Simulation summary

| Formula | Space group | Functional | Result |
|---|---|---|---|
| La<sub>2</sub>ZnIn | P4/mmm | r²SCAN | NN La–Zn separation 3.25 Å; NN La–In separation 3.44 Å |
| Fr<sub>2</sub>La<sub>6</sub>N<sub>2</sub>Te<sub>7</sub> | C2/m | r2SCAN+rVV10 | NN La–N separation 2.27 Å; NN La–Te separation 3.20 Å; NN Fr–Te separation 3.97 Å |
| LaCoZn2 | Cmcm | r²SCAN | NN La–Co separation 2.50 Å; NN Co–Zn separation 2.54 Å |
| Rb<sub>2</sub>Sc<sub>2</sub>NpS<sub>6</sub> | C2/m | r2SCAN+rVV10 | NN Sc–S separation 2.61 Å; NN Np–S separation 2.69 Å; NN Rb–S separation 3.27 Å |
| PbMnIn<sub>2</sub>Br<sub>6</sub> | P2<sub>1</sub>/c | r2SCAN+U+rVV10 | NN Mn–Br separation 2.69 Å; NN Pb–Br separation 3.00 Å; NN In–Br separation 3.18 Å |
| Li3LaSb2 | P-3m1 | r²SCAN | NN Li–Sb separation 2.78 Å; shortest Li–Li distance 2.88 Å; NN La–Sb separation 3.30 Å |
| Li4AlSbO6 | C2 | r²SCAN | NN Al–O separation 1.92 Å; NN Sb–O separation 1.98 Å; NN Li–O separation 2.03 Å |
| Ni<sub>2</sub>(OH)<sub>3</sub>Cl | R-3m | r2SCAN+U | NN O–H separation 0.96 Å; NN Ni–O separation 2.04 Å; NN H–Cl separation 2.32 Å |